Simulation summary

According to RPBE ΔSCF on r²SCAN+rVV10 geometries, a C atom (bonded to 3 H, and to 3 Ru of the surface) of intact adsorbed CH2 on Ru(0001) surface with a monolayer of hydrogen adsorbed at fcc hollow sites (coverage 0.99 per nm²) (remark: a bond of the surface opens) has a C 1s binding energy (referenced to the Fermi level, calibrated to one measured line) of 283.96 eV.